DFT results

| Crystal | Case | Theory | Remark | Result |
|---|---|---|---|---|
| vapor-phase elimination of atomic Cl from AuCl(NH₃) to give Au(NH₃) | - | B2GP-PLYP-D3(BJ)//ωB97X-D3(BJ) | not checked against measurements | BDE at 0 K 4.35 eV |
| bare Cu(111) surface | O atom (bonded to C; O-C 1.15 Å) of intact adsorbed tricarbonyl(1,3-cyclohexadiene)ruthenium, coverage 1.14 per nm² | r2SCAN ΔSCF on r2SCAN+rVV10 geometries | its lab check passed, but had no case like this; at best metastable, as a reacted form is lower | O 1s core-level binding energy (CLBE, Fermi-level reference, aligned to one measured peak) 533.09 eV |
| tetragonal (P42/nmc) HfO₂ with Zr on 75% of the cation sites, the dopants occupying adjacent cation planes in turn, normal to the c axis of the polar phase | stress-free, Zr24Hf8O64 cell | r²SCAN | not checked against measurements | average ion-clamped dielectric constant ε_∞ 4.99 |
| pristine Mo(110) | reaction MoCl5 → MoCl4* + Cl* at a full inhibitor layer of (dimethylamino)trimethylsilane (bound by SiMe3(NMe2) → SiC5H14N* + ½ H2; 2.0 per nm²), 1.54 nm² cell | optB88-vdW//r2SCAN+rVV10 | not checked against measurements; the inhibitors move aside, over an unknown barrier | ΔE_r for forming the adsorbed products from the non-interacting reactants -6.01 eV |